formula	symmetry	case	functional	remark	295 K ordinary Hall coeff. (low field, B along a, − for electrons, + for holes) [×10⁻¹⁰ m³/C]	weak-field ordinary Hall constant at 295 K for a c-axis field (positive if hole-like) [×10⁻¹⁰ m³/C]	direction-averaged ordinary low-field Hall coefficient RH at 295 K (negative for electrons) [×10⁻¹⁰ m³/C]
AlB2-type ZrB2	P6/mmm	cell and coordinates from the r²SCAN meta-GGA	PBEsol + Boltzmann transport with a constant relaxation time	the same calculation in r2SCAN missed its lab check on Hall coefficients for a constant mean free path	-23.9	-14.7	-20.8